At the PBEsol+DMFT level, ZrTi7Au2Ag2 (space group No. 107) (+0.75% (001) biaxial strain) shows a largest long-lived d-shell local moment in the paramagnetic state of 0.101 μB, a maximum equal-time d-shell moment of 1.678 μB and a quasiparticle mass renormalisation of 1.149. According to PBEsol+DMFT, CaCdMn8As4 (space group No. 10) has a largest long-lived d-shell local moment in the paramagnetic state of 3.671 μB and a maximum equal-time d-shell moment of 3.791 μB. At the PBEsol+DMFT level, Mn2Co2Al7 (space group No. 12) shows a largest long-lived d-shell local moment in the paramagnetic state of 1.643 μB and a maximum equal-time d-shell moment of 2.430 μB. According to PBEsol+DMFT, Cr3FeCo4 (space group I4/mmm) (+1.5% biaxial strain in the (001) plane) has a largest long-lived d-shell local moment in the paramagnetic state of 1.017 μB, a maximum equal-time d-shell moment of 2.080 μB and a quasiparticle mass renormalisation of 1.747. According to PBEsol+DMFT, YNi2TaO6 (space group No. 146) has a largest long-lived d-shell local moment in the paramagnetic state of 1.874 μB and a maximum equal-time d-shell moment of 1.915 μB. According to PBEsol+DMFT, Sc5Mn4Pd (space group No. 123) has a largest long-lived d-shell local moment in the paramagnetic state of 3.274 μB and a maximum equal-time d-shell moment of 3.465 μB. According to PBEsol+DMFT, LiCaFeO3 (space group No. 5) has a largest long-lived d-shell local moment in the paramagnetic state of 4.716 μB and a maximum equal-time d-shell moment of 4.742 μB. At the PBEsol+DMFT level, CoPt3Ni2Ta3 (space group No. 44) shows a largest long-lived d-shell local moment in the paramagnetic state of 0.820 μB, a maximum equal-time d-shell moment of 1.639 μB and a quasiparticle mass renormalisation of 1.525. According to PBEsol+DMFT, FeCoPtNi5 (space group No. 25) has a largest long-lived d-shell local moment in the paramagnetic state of 2.449 μB and a maximum equal-time d-shell moment of 2.702 μB. According to PBEsol+DMFT, SrFeBi2O6 (space group No. 146) (under uniaxial strain of +3% in the [0001] direction, other dimensions fixed) has a largest long-lived d-shell local moment in the paramagnetic state of 4.712 μB and a maximum equal-time d-shell moment of 4.741 μB. At the PBEsol+DMFT level, LuNi5 (space group P6/mmm) shows a largest long-lived d-shell local moment in the paramagnetic state of 0.178 μB, a maximum equal-time d-shell moment of 1.032 μB and a quasiparticle mass renormalisation of 1.758. According to PBEsol+DMFT, La3Ni2N6 (space group I4/mmm) has a largest long-lived d-shell local moment in the paramagnetic state of 0.000 μB, a maximum equal-time d-shell moment of 1.106 μB and a quasiparticle mass renormalisation of 1.036. At the PBEsol+DMFT level, CaMn3SiGe3O12 (space group No. 148) (remark: not the ground state) shows a largest long-lived d-shell local moment in the paramagnetic state of 4.861 μB and a maximum equal-time d-shell moment of 4.875 μB. At the PBEsol+DMFT level, Ti6Al2O (space group No. 225) shows a largest long-lived d-shell local moment in the paramagnetic state of 0.120 μB and a maximum equal-time d-shell moment of 1.645 μB. At the PBEsol+DMFT level, MgLa2Co2 (space group No. 65) (+2.4% [001] uniaxial strain) shows a largest long-lived d-shell local moment in the paramagnetic state of 0.389 μB, a maximum equal-time d-shell moment of 1.484 μB and a quasiparticle mass renormalisation of 1.455. At the PBEsol+DMFT level, Mn3Ir (space group No. 221) shows a largest long-lived d-shell local moment in the paramagnetic state of 3.744 μB and a maximum equal-time d-shell moment of 3.875 μB. At the PBEsol+DMFT level, L10 NiPt (space group P4/mmm) (+4.5% shear strain between [001] and [100]) shows a largest long-lived d-shell local moment in the paramagnetic state of 0.330 μB, a maximum equal-time d-shell moment of 1.065 μB and a quasiparticle mass renormalisation of 1.652. According to PBEsol+DMFT, Ti2Sn (space group No. 194) (-2.4% (10-10) biaxial strain) has a largest long-lived d-shell local moment in the paramagnetic state of 0.190 μB, a maximum equal-time d-shell moment of 1.690 μB and a quasiparticle mass renormalisation of 1.246. According to PBEsol+DMFT, Mg3Y4Co2 (space group No. 10) (-0.75% [100] uniaxial strain) has a largest long-lived d-shell local moment in the paramagnetic state of 0.205 μB, a maximum equal-time d-shell moment of 1.409 μB and a quasiparticle mass renormalisation of 1.146. According to PBEsol+DMFT, Sc3Zr3MnSb2 (space group No. 189) (at p = 2 GPa) has a largest long-lived d-shell local moment in the paramagnetic state of 0.566 μB, a maximum equal-time d-shell moment of 2.048 μB and a quasiparticle mass renormalisation of 1.113. At the PBEsol+DMFT level, TiNi2Si6 (space group No. 164) shows a largest long-lived d-shell local moment in the paramagnetic state of 0.160 μB, a maximum equal-time d-shell moment of 1.647 μB and a quasiparticle mass renormalisation of 1.098. At the PBEsol+DMFT level, vanadium (space group No. 229) (under uniaxial strain of +2.25% in the [111] direction, other dimensions fixed) shows a largest long-lived d-shell local moment in the paramagnetic state of 0.347 μB, a maximum equal-time d-shell moment of 1.944 μB and a quasiparticle mass renormalisation of 1.372. At the PBEsol+DMFT level, Sr3LaRuZnO8 (space group Amm2) (+0.8% biaxial strain in the (100) plane) shows a largest long-lived d-shell local moment in the paramagnetic state of 2.345 μB and a maximum equal-time d-shell moment of 2.665 μB. According to PBEsol+DMFT, Ti3TaZn2C2 (space group No. 156) has a largest long-lived d-shell local moment in the paramagnetic state of 0.116 μB, a maximum equal-time d-shell moment of 1.572 μB and a quasiparticle mass renormalisation of 1.094. According to PBEsol+DMFT, CoAu3Al4 (space group P-3m1) has a largest long-lived d-shell local moment in the paramagnetic state of 0.135 μB, a maximum equal-time d-shell moment of 1.321 μB and a quasiparticle mass renormalisation of 1.137. At the PBEsol+DMFT level, Ni3Sb4 (space group No. 12) (at p = 5 GPa) shows a largest long-lived d-shell local moment in the paramagnetic state of 0.047 μB, a maximum equal-time d-shell moment of 0.956 μB and a quasiparticle mass renormalisation of 1.161. According to PBEsol+DMFT, HfMnC (space group No. 189) has a largest long-lived d-shell local moment in the paramagnetic state of 0.312 μB, a maximum equal-time d-shell moment of 1.843 μB and a quasiparticle mass renormalisation of 1.339. At the PBEsol+DMFT level, TaW6Ru (space group No. 123) shows a largest long-lived d-shell local moment in the paramagnetic state of 0.170 μB, a maximum equal-time d-shell moment of 1.558 μB and a quasiparticle mass renormalisation of 1.049. According to PBEsol+DMFT, CrAs3Se6S2 (space group C2/m) has a largest long-lived d-shell local moment in the paramagnetic state of 2.459 μB and a maximum equal-time d-shell moment of 2.911 μB. According to PBEsol+DMFT, Y2NiGa (space group No. 123) has a largest long-lived d-shell local moment in the paramagnetic state of 0.111 μB, a maximum equal-time d-shell moment of 1.027 μB and a quasiparticle mass renormalisation of 1.152. At the PBEsol+DMFT level, O1-nickel dioxide (space group No. 164) shows a largest long-lived d-shell local moment in the paramagnetic state of 0.041 μB and a maximum equal-time d-shell moment of 1.191 μB. According to PBEsol+DMFT, palladium sulfide (space group No. 194) has a largest long-lived d-shell local moment in the paramagnetic state of 0.073 μB, a maximum equal-time d-shell moment of 0.930 μB and a quasiparticle mass renormalisation of 1.122.